DFT (r2SCAN) predicts that Sr3CaTc2N6 (P-3m1) has an in-plane (ab) electron effective mass of 1.4 m0 and an electron effective mass along c of 1.5 m0. hybrid DFT (HSE06) gives Mn3SnCl8 (#166) a calculated lowest direct bandgap of 4.11 eV and a bandgap calculated with spin–orbit coupling (SOC) of 3.98 eV. r²SCAN with spin–orbit coupling predicts that C20H44Li2N4 (#2) has a r2SCAN gap with SOC of 3.47 eV. r²SCAN+rVV10 predicts that CaCO3·6H2O (C2/c) has an avg. Bader charge (Ca) of 1.67 e, an avg. Bader charge (H) of 0.63 e, an avg. Bader charge (C) of 2.36 e and an avg. Bader charge (O) of -1.29 e. DFT (r2SCAN) gives Ba2H3F (#26) a m*_DOS (electrons) of 1.6 m0, an electron effective density of states (Nc) at 300 K of 5.1e+19 cm^-3, an energy offset of the second conduction band from the first of 0.00 eV, a hole effective mass mp* of 3.3 m0, a hole density-of-states effective mass of 5.3 m0 and an effective density of states in the valence band at 300 K of 3e+20 cm^-3. r²SCAN+rVV10 gives Cs4CeNp3Se8 (R-3m) a formation enthalpy of -1.86 eV/atom. r²SCAN+U shifted to the HSE06 gap gives CoTe2O5 (Pnma) an energy at which direct absorption first reaches 1 per micrometre of 3.86 eV, a calculated absorption onset relative to the band gap of 0.15 eV, an energy at which direct absorption first reaches 10 per micrometre of 4.13 eV, an α_direct at λ = 589 nm of 0.00 per μm and an ideal solar cell efficiency η (thickness L = 0.5 μm, direct absorption) of 0.3 %. DFT (r2SCAN) predicts that Pd8Au2Al (#12) has an average volume per atom of 15.2 A^3/atom. DFT (r2SCAN) gives Ta2V3Mn (#194) an elastic constant C11 of 353 GPa, an elastic constant C12 of 148 GPa, an elastic constant C13 of 175 GPa, an elastic constant C33 of 351 GPa and an elastic constant C44 of 94.1 GPa. DFT (r2SCAN) predicts that Ta5Nb6Au (Immm) has a 5d orbital population per Ta atom (occupied states) of 4.0, a barycentre of the filled part of the Ta 5d band referenced to the Fermi energy of -1.74 eV, a 4d orbital population per Nb atom (occupied states) of 4.3, a barycentre of the filled part of the Nb 4d band referenced to the Fermi energy of -1.86 eV, a 5d orbital population per Au atom (occupied states) of 9.4 and a barycentre of the filled part of the Au 5d band referenced to the Fermi energy of -5.59 eV. DFT (r2SCAN) predicts that Dy2Mn3Cu9P7 (#174) has a fraction of incident sunlight absorbed by an opaque specimen of 51 %, a daylight transmission at 10 nm thickness of 22 %, a spectral width of the hyperbolic regime of 0.00 eV and a mean imaginary dielectric constant ε₂ due to interband transitions at wavelengths of 800 to 2500 nm of 18. DFT (r2SCAN) predicts that K2Cr2HAsO10 (#145) has a 4s orbital population per As atom (occupied states) of 0.5, a barycentre of the filled part of the As 4s band referenced to the valence band edge Ev of -8.96 eV, a 4p orbital population per As atom (occupied states) of 1.2, a barycentre of the filled part of the As 4p band referenced to the valence band edge Ev of -4.91 eV, a 2p orbital population per O atom (occupied states) of 4.7 and a barycentre of the filled part of the O 2p band referenced to the valence band edge Ev of -2.03 eV. DFT (r2SCAN) gives Ag2Au3 (#139) a mean imaginary dielectric constant ε₂ due to interband transitions at wavelengths of 800 to 2500 nm of 14. r²SCAN+rVV10 gives C16H14Cl2Mo2N6O5 (#2) a m* of holes at 8° from the a-axis of 2.5 m0, a mh at 7° to [001] of 8.8 m0 and a hole mass 7° off the (010) normal of 31 m0. r²SCAN+rVV10 predicts that RbAg3Te2 (#12) has a formation enthalpy of -0.45 eV/atom. DFT (r2SCAN) gives HfTi2AgN (#123) an abs. cross section per particle volume (small sphere in water, 400–700 nm) of 15 μm²/μm³ and an abs. cross section per particle volume (small sphere in water, 700–1350 nm) of 4.5 μm²/μm³. DFT (r2SCAN) predicts that Ti4Nb3Al (#123) has a calculated VBM–CBM gap of 0.00 eV. r²SCAN+U+rVV10 gives Ag3MnBr6Cl2 (#12) a 3p orbital population per Cl atom (occupied states) of 5.5 and a barycentre of the filled part of the Cl 3p band referenced to the Fermi energy of -2.24 eV. DFT (r2SCAN) gives ScZr3Rh4 (#47) an ε2^inter(0.5 eV) of 47, an ε2^inter(0.75 eV) of 31, an ε2^inter(1 eV) of 22, an ε2^inter(1.25 eV) of 18, an ε2^inter(1.5 eV) of 14 and an ε2^inter(2 eV) of 10. DFT (r2SCAN) predicts that BaRh3Si6 (#63) has a mean imaginary dielectric constant ε₂ due to interband transitions at wavelengths of 800 to 2500 nm of 20. DFT (r2SCAN) predicts that ZrVSi (#129) has a DOS at EF of 0.43 per eV per atom. r²SCAN+rVV10 predicts that Cs4Y3PaS8 (R-3m) has an yttrium 4d density of states at the Fermi energy per eV per yttrium atom of 0.74, a protactinium 6d density of states at the Fermi energy per eV per protactinium atom of 0.79, a protactinium 5f density of states at the Fermi energy per eV per protactinium atom of 2.64 and a sulfur 3p density of states at the Fermi energy per eV per sulfur atom of 0.047. DFT (r2SCAN) predicts that PuScSn6 (P4/mmm) has a density of states at the Fermi level with spin-orbit coupling of 0.76 per eV per atom. DFT (r2SCAN) gives ordered Ge0.4375Si0.5625 (#6) a 4s orbital population per Ge atom (occupied states) of 1.3, a barycentre of the filled part of the Ge 4s band referenced to the valence band edge Ev of -9.36 eV, a 4p orbital population per Ge atom (occupied states) of 2.8, a barycentre of the filled part of the Ge 4p band referenced to the valence band edge Ev of -3.69 eV, a 3p orbital population per Si atom (occupied states) of 2.7 and a barycentre of the filled part of the Si 3p band referenced to the valence band edge Ev of -3.89 eV. hybrid DFT (HSE06) gives Ca5Sb2Te2 (Cmce) a calculated VBM–CBM gap of 1.25 eV. r²SCAN+rVV10 gives La6GeSb2Te3 (#12) a Vzz(Ge) of 1.00 ×10²¹ V/m², a η of the EFG at Ge of 0.25, an absolute value of eQV_zz/h at the germanium nucleus of 4.74 MHz, a Ge NQR frequency ν_NQR (highest line) of 0.786 MHz, a Vzz(Sb) of 1.77 ×10²¹ V/m² and a η of the EFG at Sb of 0.17. hybrid DFT (HSE06) gives NaTbP2S6 (#2) (remark: 4f levels left out) a calculated VBM–CBM gap of 3.57 eV. DFT (r2SCAN) predicts that BaSr7Nb8O24 (#221) has a DOS at EF of 0.25 per eV per atom. DFT (r2SCAN) predicts that Ag4Au2Sn (#12) has an abs. cross section per particle volume (small sphere in water, 400–700 nm) of 18 μm²/μm³ and an abs. cross section per particle volume (small sphere in water, 700–1350 nm) of 3.5 μm²/μm³. DFT (r2SCAN) predicts that ScFe2NiC (#123) has a 3d orbital population per Sc atom (occupied states) of 1.9, a barycentre of the filled part of the Sc 3d band referenced to the Fermi energy of -2.20 eV, a 3d orbital population per Fe atom (occupied states) of 6.7, a barycentre of the filled part of the Fe 3d band referenced to the Fermi energy of -2.37 eV, a 3d orbital population per Ni atom (occupied states) of 8.8 and a barycentre of the filled part of the Ni 3d band referenced to the Fermi energy of -2.22 eV. DFT (r2SCAN) gives Ag2SeO4 (I-42m) an in-plane (ab) electron effective mass of 0.35 m0 and an electron effective mass along c of 0.48 m0. DFT (r2SCAN) gives Ca3Ag2F8 (#10) a m*_DOS (electrons) of 1.2 m0, an electron effective density of states (Nc) at 300 K of 3.1e+19 cm^-3, an energy offset of the second conduction band from the first of 1.55 eV, a hole effective mass mp* of 16 m0, a hole density-of-states effective mass of 11 m0 and an effective density of states in the valence band at 300 K of 9.3e+20 cm^-3.